Formula	Space group	Case	Method	Calculated VBM–CBM gap [eV]
(1 0 0)-oriented intermetallic RuCuAl4 surface	I422	6.0 Å thick film	LDA	0.00
(11-20)-oriented ordered In0.25Ga0.25Al0.5N surface	P3m1	8.1 Å thick film	HSE06@PBE	2.35